Computed values

| Formula | Space group | Case | Method | Remark | Result |
|---|---|---|---|---|---|
| AlPt2W | P4/mmm | - | LDA | - | formation energy from the elements -0.56 eV atom⁻¹ |
| MgRb2Cl4 | I4/mmm | - | r2SCAN | - | lowest ω_opt(Γ) (< 0 if imaginary) 55.47 1/cm; ε_∞ (isotropic average) 2.481; directionally averaged long-wavelength refractive index 1.575; optical anisotropy Δn (n_e − n_o) -0.011 |
| Zr3NbC4 | Pmmm | lattice parameters set to NbTi3C4 values | vdW-DF2 | - | theoretical energy band gap 0.00 eV |
| Cs3RbO4 | C2 | - | PBEsol | - | formation energy from the elements -1.08 eV atom⁻¹ |
| full-Heusler TaFe2Al | Fm-3m | - | PBEsol | - | ν_H 0.242; longitudinal sound speed in the polycrystalline material 6.426 km/s; polycrystalline shear wave velocity 3.750 km/s; elastic Debye temperature θ_D 534.0 K |
| thortveitite-type scandium pyrosilicate | - | uniaxial ε_[001] = +1%, ε_⊥ = 0 | rigid-ion Morse (force field) | - | strain-induced change in total energy 1.004 meV atom⁻¹; uniaxial stress (+ tensile, − compressive) 2.735 GPa |
| PtPd2Fe | P4/mmm | - | rVV10 | - | total magnetic moment per atom 1.06 μB per atom |
| SiGe7 | P-4m2 | - | PET-MAD-S 1.6 (machine-learned potential) | - | atomic volume 22.5 Å3/atom |
| MgPd2Pt2 | Immm | - | PET-OMat-S (machine-learned potential) | - | formation energy from the elements -0.39 eV atom⁻¹ |
| CdMgGe2As4 | I-4 | uniaxial strain ε = +1% along [100] | PBE0 | - | atomic volume 25.0 Å3/atom |
| Rh6Cu3SnSi2 | Immm | - | rVV10 | doubtful: it includes the strain energy of another functional's geometry | formation energy from the elements -0.37 eV atom⁻¹ |
| HfZnO3 | R-3 | - | r²SCAN+D3(BJ)-ATM | - | highest Gamma-point phonon wavenumber of the calculated cell 674.8 1/cm |